Simulation summary

| compound | symmetry | case | functional | remark | result |
|---|---|---|---|---|---|
| ZnGaInO4 | #10 | P_O center, with an ordered cation distribution, O site with local environment 2 Ga + 2 Zn, mean neighbour distance 2.03 Å, net spin moment 1 μB when the charge is 0 and 0 μB when it is -1, in a metastable geometry when it is -1 | DD-r2SCAN | one charge is never the lowest (negative U); such values missed their lab check | Franck–Condon relaxation energy in charge state 0 after a vertical transition from charge state -1 1.08 eV; HR factor, q = 0, starting at the q = -1 geometry 50; effective harmonic phonon energy of the q = 0 potential energy curve in the 0/-1 configuration coordinate diagram 18 meV; Franck–Condon relaxation energy in charge state -1 after a vertical transition from charge state 0 1.02 eV; HR factor, q = -1, starting at the q = 0 geometry 48; effective harmonic phonon energy of the q = -1 potential energy curve in the 0/-1 configuration coordinate diagram 17 meV |
| α-cristobalite SiO2(101) with 4.9 F per nm² | - | C atom (bonded to H, N and C; one of 2 alike) of intact adsorbed pyridine, coverage 0.61 per nm² | PBEsol ΔSCF on r2SCAN+rVV10 geometries | its lab check passed, but had no case like this | C 1s core-electron binding energy (CEBE) from the adsorbate-free substrate's vacuum level on a scale anchored to one measured line 292.40 eV |